DFT results

(0 0 1)-oriented ordered InGa$_{0.5}$Al$_{0.5}$Se$_3$ surface [C2/c, monoclinic], t$_{film}$ = 10.5 Å / DFT-LDA / electron affinity 4.8 eV